First-principles data

Within PBEsol, ordered CaGa1.5Al0.5 [Cm] is found to have a DOS within ~0.2 eV of EF of 0.351 states/eV per atom, a G_VRH of 36.88 GPa, a VRH-averaged elastic modulus E of 90.55 GPa, a Hill-averaged Poisson ratio of 0.228, a polycrystalline longitudinal sound velocity of 4.987 km/s and a speed of sound (shear waves, polycrystal) of 2.961 km/s. The (100) surface plane of ordered Ta0.75Nb0.25P [Imm2] (4.9 Å slab) was studied in r²SCAN, where its DOS within ~0.2 eV of EF equals 0.814 states/eV per atom. The (110) surface of HfGe2 [Cmcm] (14.7 Å film) was studied in r2SCAN+D3(BJ), where its DOS within ~0.2 eV of EF equals 0.256 states/eV per atom. The (110) surface plane of V2Sn [I4/mmm] (11.4 Å slab) was studied in r²SCAN, where its DOS within ~0.2 eV of EF equals 1.118 states/eV per atom. Within PBEsol, the (110) surface plane of TaMo [I4/mmm] (14.4 Å slab) is found to have a DOS within ~0.2 eV of EF of 0.908 states/eV per atom. Within r²SCAN, Ca2MgAu [P4/mmm] (remark: doubtful) is found to have a DOS within ~0.2 eV of EF of 0.666 states/eV per atom. Within HSE03, the (10-10) surface of Ti4Ru [R-3m] (5.1 Å film) is found to have a DOS within ~0.2 eV of EF of 0.923 states/eV per atom. The (100) surface plane of Pd2Ni2Zn3 [R-3m] (10.0 Å slab) was studied in HSE06, where its DOS within ~0.2 eV of EF equals 0.297 states/eV per atom. The (0001) surface plane of ScTi3In3 [P63/m] (11.7 Å slab) was studied in r²SCAN, where its DOS within ~0.2 eV of EF equals 1.017 states/eV per atom. Within PBEsol, the (110) surface plane of La2ZnIn [P4/mmm] (5.3 Å slab) (remark: doubtful: the cells may differ in a second way, such as a distortion that only some of them made, so their differences needn't come from the stated change) is found to have a DOS within ~0.2 eV of EF of 1.261 states/eV per atom. SrNiCu2 [R3m] was studied in PBEsol, where its DOS within ~0.2 eV of EF equals 0.464 states/eV per atom, its Fermi-surface average of vF equals 5.317 10⁵ m/s, its G_VRH equals 31.03 GPa, its VRH-averaged elastic modulus E equals 80.95 GPa, its second-order elastic constant C11 equals 169.6 GPa and its second-order elastic constant C12 equals 61.00 GPa. Within r²SCAN, the (001) surface plane of fcc Tm (7.5 Å slab) is found to have a DOS within ~0.2 eV of EF of 5.731 states/eV per atom, a spin polarisation of the electronic states near the Fermi level of -74.20 % and a maximum local spin moment of 1.819 μB. A (010) film of CaMg5Sn6 (~14 Å thick ({110} of the parent tetragonal lattice), outermost Mg replaced by Li) was studied in PBEsol (remark: doubtful), where its DOS within ~0.2 eV of EF equals 0.357 states/eV per atom. Within r²SCAN, the (11-20) surface plane of Hf4InC2As [P-6m2] (8.3 Å slab) is found to have a DOS within ~0.2 eV of EF of 0.432 states/eV per atom. The (110) surface plane of Mg3Ir2Ag [P4/mmm] (9.0 Å slab) was studied in r²SCAN, where its DOS within ~0.2 eV of EF equals 0.415 states/eV per atom. Within HSE06, Ti2HfMoC4 [C2/m] is found to have a DOS within ~0.2 eV of EF of 0.263 states/eV per atom.